DFT results

With rVV10, we obtain for N4I3BrCl4 in P-1 a K0 of 9 GPa.
With PET-OMAD-S (machine-learned potential), we obtain for IrCu3 in Pmmm a K0 of 192 GPa.
With BEEF-vdW, we obtain for PbCdSn2Te4 in P2/m a K0 of 37 GPa.
With BEEF-vdW, we obtain for Ag2Sb in Fm-3m a K0 of 52 GPa.